Computed values

crystal  method  remark  result
Cu(110) on SrV2O6(001)  r2SCAN+rVV10  this method failed a lab check: work of separation  interface separation energy 0.942 J/m²
Ibam V6Si5(010) on R-3c RhF3(10-14)  r2SCAN+rVV10  this method failed a lab check: work of separation  interface separation energy 4.01 J/m²
Ag2GeS3(100) on BPO4(100)  r2SCAN+rVV10  -  interface separation energy 0.182 J/m²; minimum interfacial distance 2.97 Å; interfacial dipole 0.284 eV
Ti3Al(0001) on YNi2(111)  r2SCAN+rVV10  -  interface separation energy 3.34 J/m²; minimum interfacial distance 2.54 Å; work function of Ti3Al minus that of YNi2 0.603 eV
TiO2(101) [I41/amd] on OsP2(001)  r2SCAN+rVV10  -  interface separation energy 1.28 J/m²; minimum interfacial distance 1.66 Å; interfacial dipole -0.150 eV
Pd(001) on HfSiO4(101) (zircon structure)  r2SCAN+rVV10  this method failed a lab check: a work of adhesion's change between two substrates  work of interfacial separation per unit area 1.55 J/m²; W_adh (upper limit 2 × metal surface energy) 1.55 J/m²; wetting angle θ 105 degrees
Pm-3m KTaO3(110) on Fd-3m Ge(110)  r2SCAN+rVV10  -  interface separation energy 1.03 J/m²; minimum interfacial distance 1.93 Å; interfacial dipole -0.936 eV
RbTbS2(0001) on GaAs(111)B  r2SCAN+rVV10  -  interface separation energy 0.617 J/m²; minimum interfacial distance 2.23 Å; interfacial dipole -4.98 eV